DFT results

Compound  System  Method  Remark  Binding energy (positive if bound) relative to interstitial H 4.0 Å into the amorphous SiO2 (Fermi level at the CBM of amorphous HfO2) [eV]
an O vacancy with added H near the interface of amorphous HfO2 on amorphous SiO2  0.3 Å into the amorphous HfO2 from interface 1  HSE06 hybrid DFT  one site in one model; its depth differs with its charge; not checked against measurements  0.13